DFT results

formula, case, functional, remark, result
saturated AlN(10-10) with one Al–NH2 bond per topmost Al and one N–H bond per topmost N, "band of the symmetric N-H stretch of weakly hydrogen-bonded NH2 bonded to Al and Hf (one mode per cell) at the reacting site after the step N-H* + Hf(NEtMe)4 → N-Hf(NEtMe)3* + HNEtMe, A_cell = 0.9 nm²", PBEsol, the product may have lower forms, average length of the bonds undergoing the stretching vibration 1.034 Å
"gas-phase electron–SiBr2I collision process yielding the SiBrI⁺ fragment ion, a neutral Br atom and 2 free electrons", -, B2GP-PLYP-D3(BJ)//ωB97X-D3(BJ), not checked against measurements, minimum energy thermochemically required for the reaction at 0 K 11.10 eV